Simulation summary

| compound | symmetry | system | measured | theory | remark | calculated band gap [eV] |
|---|---|---|---|---|---|---|
| MgHfO3 | Pnma | - | - | HSE06@PBE | - | 6.29 |
| BiTaTe4 | Pmn21 | +1.6% biaxial strain parallel to (001) | - | hybrid DFT (HSE06) | - | 0.00 |
| IrCoNi2Si4 | Pm | +1.5% biaxial strain in the (001) plane | - | DFT (PBE) | - | 0.00 |
| VNbO4 | P21 | - | - | DFT (r2SCAN) | - | 0.47 |
| rhombohedral SbI3 | R-3 | -0.5% biaxial strain in the (0001) plane | unstrained SbI3 (R-3): band gap = 2.3 eV | DFT (PBE) | - | 2.02 |
| ZrPtS4 | P2/m | +3% uniaxial strain along [010] | - | HSE03 | - | 0.93 |
| CdCl2 | Fm-3m | - | CdCl2 (phase not stated): band gap = 6.7 eV (35 K, approximate, onset of interband transition above exciton peak, reflectance) | PBE0@PBE | - | 3.55 |
| PdCuNiSn | F-43m | - | - | LDA (VWN) | - | 0.00 |
| Ta2Ru2RhCo3 | C2/m | - | - | DFT (PBE) | - | 0.00 |
| GeSb2S4 | R3m | at 1.5 GPa | - | hybrid DFT (HSE06) | doubtful: the step to a band edge, which was taken from another method's bands, may not hold here | 0.19 |
| Sn2S3Se | Ima2 | - | - | HSE06@PBE | - | 1.51 |
| LuTaO4 | Cmmm | - | - | hybrid DFT (HSE06) | - | 4.25 |